| formula | case | functional | remark | result |
|---|---|---|---|---|
| substitutional Ge impurity at a lattice site 4.6 Å beneath the (100) surface of W | - | BEEF-vdW on rescaled rev-vdW-DF2 geometries | the same calculation in rev-vdW-DF2 missed its lab check on pure metals | substitution energy of Ge for W relative to bulk Ge and bulk W 1.59 eV |
| Hf substituting for one Rh atom 4.5 Å beneath the stepped Rh(211) surface | - | rev-vdW-DF2 | this method missed its lab check on pure metals | substitution energy of Hf for Rh relative to bulk Hf and bulk Rh -2.25 eV |
| Si-terminated NbSi2(10-12) surface with one Si atom at 1.9 Å depth replaced by W | - | RPBE on rescaled rev-vdW-DF2 geometries | the same calculation in rev-vdW-DF2 missed its lab check on pure metals | substitution energy of W for Si relative to bulk W and bulk Si 2.04 eV; impurity segregation energy, E(this site) − E(same site type 4.1 Å deep) -0.31 eV |
| Ga in place of one Al atom 2.8 Å below the Al-terminated RuAl(100) surface | - | rev-vdW-DF2 | this method missed its lab check on pure metals | Ga-on-Al defect formation energy E_f (chemical potentials: gas-phase GaH3 − 3/2 H2 for Ga, elemental solid for Al) -0.77 eV; impurity segregation energy, E(this site) − E(same site type 5.8 Å deep) 0.00 eV |
| H in place of one Si atom 3.1 Å below the Si-terminated C54-TiSi2(111) surface | axes a < b < c, H sits at the side of the vacancy, whose formation is included | r²SCAN+rVV10 on rescaled rev-vdW-DF2 geometries | the same calculation in rev-vdW-DF2 missed its lab check on pure metals; the clean surface is partly reconstructed | substitution energy (H taken from gaseous ½ H2, Si returned to solid Si) 1.40 eV; impurity segregation energy, E(this site) − E(same site type 4.4 Å deep) -0.48 eV |
| substitutional N impurity at a lattice site 4.6 Å beneath the (100) surface of Mo | structural relaxation displaces nitrogen from the site | r²SCAN+rVV10 on rescaled rev-vdW-DF2 geometries | the same calculation in rev-vdW-DF2 missed its lab check on pure metals | N-on-Mo defect formation energy E_f (chemical potentials: gas-phase NH3 − 3/2 H2 for N, elemental solid for Mo) 2.72 eV |
| W-site Ag in amorphous Ta40W35Si25 | average over sites | PBEsol on r²SCAN geometries | not checked against measurements; a learned potential made the glass; only 2 sites gave a value | substitutional formation energy referenced to bulk Ag and bulk W 0.97 eV |
| substitutional Ge at the Ru site 4.2 Å below the Ru/Si-terminated (110) surface of CsCl-type RuSi | - | r²SCAN+rVV10 on rescaled rev-vdW-DF2 geometries | the same calculation in rev-vdW-DF2 missed its lab check on pure metals | substitution energy of Ge for Ru relative to bulk Ge and bulk Ru 4.61 eV |
| substitutional H at the Ni site 1.7 Å below the Ni/Si-terminated NiSi(111) surface | axes b < a < c, H sits at the side of the vacancy, whose formation is included | BEEF-vdW on rescaled rev-vdW-DF2 geometries | the same calculation in rev-vdW-DF2 missed its lab check on pure metals | substitution energy (H taken from gaseous ½ H2, Ni returned to ferromagnetic solid Ni) 1.98 eV; impurity segregation energy, E(this site) − E(same site type 4.0 Å deep) -0.63 eV |
| magnesium incorporated at one aluminum lattice site in the surface plane of Al-terminated gamma-phase TiAl(110) | indices given with respect to the four-atom unit cell | BEEF-vdW on rescaled rev-vdW-DF2 geometries | the same calculation in rev-vdW-DF2 missed its lab check on pure metals | substitution energy of Mg for Al relative to bulk Mg and bulk Al 0.20 eV; impurity segregation energy, E(this site) − E(same site type 5.5 Å deep) -1.17 eV |
| W-substituted Ti(0001) (one host atom replaced in the top layer) | - | rev-vdW-DF2 | this method missed its lab check on pure metals; magnetic, but relaxed without spin | substitution energy of W for Ti relative to bulk W and bulk Ti 0.64 eV |
| Si-terminated TaSi2(10-12) surface with one Si atom at 1.9 Å depth replaced by Ti | - | RPBE on rescaled rev-vdW-DF2 geometries | the same calculation in rev-vdW-DF2 missed its lab check on pure metals | substitution energy of Ti for Si relative to bulk Ti and bulk Si 1.02 eV; impurity segregation energy, E(this site) − E(same site type 4.2 Å deep) 0.07 eV |
| Al in place of one Zr atom 4.3 Å below the Si-terminated ZrSi2(021) surface | axes c < a < b | BEEF-vdW on rescaled rev-vdW-DF2 geometries | the same calculation in rev-vdW-DF2 missed its lab check on pure metals | substitution energy of Al for Zr relative to bulk Al and bulk Zr 3.92 eV |
| Nb_Co defect 3.8 Å beneath the Si-terminated (111) surface of CoSi2 | structural relaxation displaces niobium from the site | rev-vdW-DF2 | this method missed its lab check on pure metals; the thin clean slab is slightly more stable with its upper planes slid | Nb-on-Co substitutional formation energy E_form with chemical potentials from the elemental solids (Co ferromagnetic) 2.09 eV |
| I_Mo defect 1.5 Å beneath the Si-terminated (110) surface of Mo3Si | structural relaxation displaces iodine from the site | rev-vdW-DF2 | this method missed its lab check on pure metals; metastable, as the impurity lies lower away from the site | energy to replace one molybdenum atom with iodine, referred to gaseous HI less half a molecule of H2 and to solid molybdenum 1.61 eV; impurity segregation energy, E(this site) − E(same site type 4.1 Å deep) -3.36 eV |
| I in place of one Pd atom 2.3 Å below the Pd(111) surface | - | r²SCAN+rVV10 on rescaled rev-vdW-DF2 geometries | the same calculation in rev-vdW-DF2 missed its lab check on pure metals | energy to replace one palladium atom with iodine, referred to gaseous HI less half a molecule of H2 and to solid palladium 0.29 eV; impurity segregation energy, E(this site) − E(same site type 4.5 Å deep) -0.11 eV |